Calculations on oxygen interstitial close to the amorphous SiO$_{2}$/amorphous InGaZnO$_{4}$ interface (1.1 Å into the amorphous InGaZnO4 from interface 2, bonded to 3 In at charge +2, bonded to 1 Ga + 2 Zn at charge -2) with HSE06 (remark: one site in one model; the defect moves or rebonds away from this site) yield a net magnetic moment (spin only) in charge state +1 of 1 Bohr magnetons, a shortest bond distance from the O atom, to a neighbouring In, charge state +1 of 2.098 angstrom, an atomic charge of O in the intrinsic atomic orbital basis, charge state +1 of -0.86 e and a maximum Hirshfeld spin moment on a single atom (O), charge state +1 of 0.54 Bohr magnetons.
Calculations on interstitial H near the interface of SiO$_{2}$ on the polar faces of 4H-SiC (4.7 Å into the 4H-SiC from interface 2, the C face, (000-1), of 4H-SiC against SiO2, bonded to 1 C + 1 Si at charge +1, bonded to 3 Si at charge -1) with HSE06 (remark: one site in one model) yield a net magnetic moment (spin only) in charge state -1 of 0.00 Bohr magnetons, a shortest bond distance from the H atom, to a neighbouring Si, charge state -1 of 1.719 angstrom and an atomic charge of H in the intrinsic atomic orbital basis, charge state -1 of -0.29 e.
With HSE06, we obtain for an O vacancy next to 2 substitutional N on 2 neighboring O sites, near the interface of amorphous Al$_{2}$O$_{3}$ on amorphous InGaZnO$_{4}$ (0.7 Å into the amorphous InGaZnO4 from interface 2) (remark: one site in one model) a net magnetic moment (spin only) in charge state +2 of 0.00 Bohr magnetons.